{"compound": "NiAl4Pb", "space_group": "No. 123", "method": "r²SCAN", "atomic volume [Å³ per atom]": 19.1}
{"compound": "Ti2Au", "space_group": "No. 139", "method": "HISS", "atomic volume [Å³ per atom]": 16.8}